First-principles data

According to r²SCAN+rVV10, a C atom (in C5H5; bonded to H and 2 C, and to 2 W of the surface) of the adsorbed product of the step RuCp2 → Ru(C5H5)* + C5H5* on bare W(110) (coverage 0.88 per nm²) (remark: the product may have lower forms) has a r(C-H) of 1.08 Å, a length of the shortest carbon–carbon bond of 1.47 Å, a length of the longest carbon–carbon bond of 1.48 Å, a shortest C(adsorbate)–W(surface) bond length of 2.44 Å, a maximum C–W bond distance to the substrate of 2.51 Å and a height along the surface normal, measured from the adsorbate-free slab's topmost heavy atom of 2.1 Å.